Simulation summary

Compound & Symmetry & Theory & Result \\
\hline
Ba1 Ga4 Zn3 & P4/mmm & r2SCAN & free-carrier plasma energy without interband screening 5.59 eV; lowest bare plasma energy over all polarisations 3.23 eV; lowest plasmon energy ħω_pl 11.92 eV; −Re(ε)/Im(ε) at a wavelength of 633 nm 0.35; solar absorptance of an opaque sample 31 %; visible light transmission (VLT) through a 10 nm film 21 % \\
P1 Sb3 Se2 Y6 & C2/m & r2SCAN+rVV10 & free-carrier plasma energy without interband screening 3.74 eV; lowest bare plasma energy over all polarisations 3.62 eV; lowest plasmon energy ħω_pl 1.09 eV; width of the transparent region above the plasmon frequency 0.00 eV; solar absorptance of an opaque sample 63 %; visible light transmission (VLT) through a 10 nm film 47 % \\
Mg1 Pt4 Zn8 & I4/mmm & r2SCAN & free-carrier plasma energy without interband screening 6.75 eV; lowest bare plasma energy over all polarisations 5.31 eV; lowest plasmon energy ħω_pl 13.09 eV; −Re(ε)/Im(ε) at a wavelength of 633 nm 1.2; solar absorptance of an opaque sample 28 %; visible light transmission (VLT) through a 10 nm film 45 % \\
In2 Mg3 Sc3 & Pm & r2SCAN & free-carrier plasma energy without interband screening 2.87 eV; lowest bare plasma energy over all polarisations 2.57 eV; lowest plasmon energy ħω_pl 12.36 eV; −Re(ε)/Im(ε) at a wavelength of 633 nm 0.14; solar absorptance of an opaque sample 43 %; visible light transmission (VLT) through a 10 nm film 25 % \\
B1 Ni4 Zr1 & P6/mmm & r2SCAN & free-carrier plasma energy without interband screening 3.81 eV; lowest bare plasma energy over all polarisations 3.22 eV; lowest plasmon energy ħω_pl 9.08 eV; −Re(ε)/Im(ε) at a wavelength of 633 nm 0.34; solar absorptance of an opaque sample 34 %; visible light transmission (VLT) through a 10 nm film 21 % \\
Nd1 P2 Rh2 & P4/nmm & r2SCAN & free-carrier plasma energy without interband screening 3.54 eV; lowest bare plasma energy over all polarisations 2.67 eV; lowest plasmon energy ħω_pl 18.98 eV; solar absorptance of an opaque sample 48 %; visible light transmission (VLT) through a 10 nm film 31 %; width of the photon-energy range with hyperbolic dispersion 0.00 eV \\
Ni2 Zn9 Zr3 & Immm & r2SCAN & free-carrier plasma energy without interband screening 3.27 eV; lowest bare plasma energy over all polarisations 2.22 eV; lowest plasmon energy ħω_pl 14.97 eV; −Re(ε)/Im(ε) at a wavelength of 633 nm 0.12; solar absorptance of an opaque sample 40 %; visible light transmission (VLT) through a 10 nm film 28 % \\
Ge2 La1 Pd2 & P4/nmm & r2SCAN & free-carrier plasma energy without interband screening 4.59 eV; lowest bare plasma energy over all polarisations 3.01 eV; lowest plasmon energy ħω_pl 12.90 eV; −Re(ε)/Im(ε) at a wavelength of 633 nm 0.27; solar absorptance of an opaque sample 40 %; visible light transmission (VLT) through a 10 nm film 36 % \\
Mo2 Nb1 Ta6 & C2/m & r2SCAN & free-carrier plasma energy without interband screening 5.51 eV; lowest bare plasma energy over all polarisations 4.40 eV; lowest plasmon energy ħω_pl 22.79 eV; −Re(ε)/Im(ε) at a wavelength of 633 nm 0.08; solar absorptance of an opaque sample 35 %; visible light transmission (VLT) through a 10 nm film 23 % \\
Al2 Ni1 Pd1 & P4/mmm & r2SCAN & free-carrier plasma energy without interband screening 7.37 eV; lowest bare plasma energy over all polarisations 7.22 eV; lowest plasmon energy ħω_pl 18.21 eV; −Re(ε)/Im(ε) at a wavelength of 633 nm 0.43; solar absorptance of an opaque sample 34 %; visible light transmission (VLT) through a 10 nm film 54 % \\
Au1 In7 Sr2 & P-4m2 & r2SCAN & free-carrier plasma energy without interband screening 4.43 eV; lowest bare plasma energy over all polarisations 2.31 eV; lowest plasmon energy ħω_pl 10.97 eV; −Re(ε)/Im(ε) at a wavelength of 633 nm 0.18; solar absorptance of an opaque sample 37 %; visible light transmission (VLT) through a 10 nm film 19 % \\
ScFeRh2 & Fm-3m & r2SCAN & free-carrier plasma energy without interband screening 3.95 eV; lowest plasmon energy ħω_pl 9.72 eV; solar absorptance of an opaque sample 42 %; visible light transmission (VLT) through a 10 nm film 21 %; average imaginary part of the interband relative permittivity (800–2500 nm) 36 \\